Calculated properties

We ran r2SCAN on N₈TaZr₆ in Fm3̄m and found that its density is 7.46 g/cm³, its energy above competing phases is 9 meV/atom, its cohesive energy is 7.15 eV/atom and its states at Fermi level is 0.27 per eV per atom.
When IrLu₆O₁₂ in R3̄ is calculated with r2SCAN, the density is 9.85 g/cm³, the energy above competing phases is -32 meV/atom and the cohesive energy is 6.77 eV/atom.